Calculated properties

PBEsol predicts that the GaAlNAs (11-20) surface (P3m1) (3.5 Å film) has a mean distance to the nearest neighbour of 1.956 Å, a distance between the film's outermost nuclei of 2.942 Å and a shortest distance between two atoms of 1.787 Å. r²SCAN+D3(BJ) gives a sheet of Nb2W2MoS10 (Cm) (2 layers) a mean distance to the nearest neighbour of 2.411 Å, a height between the outermost atoms of 9.178 Å and a mean spacing of the layers of 6.047 Å. PBE+D3(BJ) gives ordered Hf0.75Ti0.25Se2 (C2/m) (remark: doubtful: the cell's symmetry or starting geometry may have kept it from a lower structure) a mean distance to the nearest neighbour of 2.616 Å. PBE gives a (10-10) slab of zinc germanium nitride (ZnGeN2) (R-3m) (5.2 Å film) a mean distance to the nearest neighbour of 1.935 Å, a distance between the film's outermost nuclei of 6.992 Å and a shortest distance between two atoms of 1.888 Å. PBE+D3(BJ) predicts that an ultrathin sheet of antimony selenide (Sb2Se3) (Pnma) (4 layers) has a mean distance to the nearest neighbour of 2.680 Å, a height between the outermost atoms of 22.89 Å and a mean spacing of the layers of 5.892 Å. PBEsol predicts that the NiAs-type chromium monotelluride (11-20) surface (4.0 Å film) has a mean distance to the nearest neighbour of 2.712 Å, a distance between the film's outermost nuclei of 2.849 Å and a shortest distance between two atoms of 2.712 Å. PBE gives a (0001) slab of tantalum digermanide (TaGe2) (P6222) (11.4 Å film) a mean distance to the nearest neighbour of 2.617 Å, a distance between the film's outermost nuclei of 9.522 Å and a shortest distance between two atoms of 2.566 Å. PBE predicts that a (11-20) slab of VTaC2 (vanadium tantalum carbide) (R-3m) (7.7 Å film) has a mean distance to the nearest neighbour of 2.059 Å, a distance between the film's outermost nuclei of 6.199 Å and a shortest distance between two atoms of 1.944 Å.